First-principles data

DFT-HSE06 run on Si-I, interstitial rhodium (Rh_i), charge 0, spin 1/2, about C2v symmetry, nucleus: Si with 4 Si at 2.35 to 2.36 Å, 4.53 Å from the atom with the most spin, mean of 4 alike (remark: sensitive to the k-mesh; the isotropic part lacks core polarization) finished: A_iso(²⁹Si) = -15.0 MHz, axial component b of the ²⁹Si hyperfine tensor (A∥ = a + 2b) = -2.13 MHz